Calculated properties

crystal & case & functional & remark & indium-115 quadrupolar coupling C_Q [MHz] & asymmetry parameter of the nuclear quadrupole interaction \\
\hline
amorphous InGaZnO4 cooled from the melt at 270 K/ps & In atom (with a share of the trapped electrons; neighbours O at 2.11, 2.19, 2.23 and 2.33 Å; nearest metal Ga at 2.85 Å; 2.25 Å from the defect) at an O vacancy (charge 0; the missing O was bonded to 2 In, 1 Ga and 1 Zn; nearest metals Ga at 1.5 Å, Zn at 2.2 Å, In at 2.3 Å, In at 2.8 Å and Ga at 3.3 Å) & LAK on r2SCAN geometries & such values missed their lab check, which had only other elements; a learned potential made the glass & -176 & 0.48 \\